Calculated properties

formula, symmetry, case, functional, remark, energy barrier [eV]
platinum silicide (PtSi), "Pnma, #62", "vacancy-mediated Pt self-diffusion jump, jump distance 2.9 Å, fractional displacement (0.01, -0.5, -0.38)", RPBE, "not checked against measurements; the crystal distorts easily, so it may depend on the cell", 1.49
lithium aluminide (LiAl), "Fd-3m, #227", "vacancy-mediated Li self-diffusion jump, jump distance 2.75 Å, fractional displacement (-0.25, 0.25, 0.25)", PBEsol, not checked against measurements, 0.12
titanium disilicide (TiSi2), "Cmcm, #63", "vacancy-mediated Ti self-diffusion jump, jump distance 3.53 Å, fractional displacement (1, 0, 0)", RPBE, not checked against measurements, 5.14
iridium (Ir), "Fm-3m, #225", "vacancy-mediated jump of one Fe solute atom into an adjacent vacant Ir site, jump distance 2.72 Å, fractional displacement (0, 0.5, 0.5)", PBEsol, not checked against measurements, 1.50